Simulation summary

V_O near the a-HfO2/a-InGa3Zn2O8 interface, 0.2 Å into the amorphous HfO2 from interface 1, total charge +2, reaction: H in the O vacancy + H on a nearby anion → the vacancy + H2
functional: HSE06
remark: one path at one site in one model; an end point may not be fully relaxed; the reactants have a lower arrangement; not checked against measurements
forward reaction barrier: 0.29 eV